Calculated properties

- Nb2GaScO8 [P-1]: r2SCAN0 calculated band gap 5.98 eV
- elemental iodine [I4/mmm]: HSE density of states within about 0.2 eV of the Fermi level 0.417 states/eV per atom
- AuCoCaSi2 [I-4m2]: GGA-PBEsol calculated band gap 0.00 eV
- Pt6PdTi [C2/m]: GGA-PBEsol volume 14.8 Å³ per atom
- C2As2F12N2Te4 [P21/c]: LDA (remark: doubtful) electron effective mass 2.48 electron masses
- Mn2IrO4 [P2/m]: r²SCAN volume 11.1 Å³ per atom
- Co2Sn3 [P-3m1]: r²SCAN volume 17.5 Å³ per atom
- Zn3CdS3Se [R3m]: WC (remark: doubtful: it includes the strain energy of another functional's geometry) formation energy -0.58 eV per atom